DFT results

Task: estimate the HSE06 on r2SCAN geometries result for an In atom (bonded to 5 O; 3.09 Å from the defect) at interstitial H (charge +1; as a hydroxyl; nearest metals Zn at 2.4 Å, In at 2.6 Å, In at 2.9 Å, In at 3.1 Å and Ga at 3.2 Å) in low-density amorphous structure of InGaZnO4 at 5.24 grams per cubic centimetre (remark: such values missed their lab check, which had only other elements; a learned potential made the glass).
Answer: quadrupole coupling C_Q of ¹¹⁵In 240 MHz